Calculated properties

Q: What does DFT (r2SCAN) give for orthorhombic BaSrPdAg in No. 59?
A: The crystallographic density D_x is 5.74 g/cm^3, the formation energy with respect to competing phases is 12 meV/atom, the cohesive energy is 3.13 eV atom⁻¹ and the Fermi-level density of states is 0.60 per eV per atom.

Task: estimate the DFT (r2SCAN) result for Mo2OsB2 in P4/mbm.
Answer: crystallographic density D_x 12.08 g/cm^3, formation energy with respect to competing phases 155 meV/atom, cohesive energy 6.59 eV atom⁻¹ and Fermi-level density of states 0.46 per eV per atom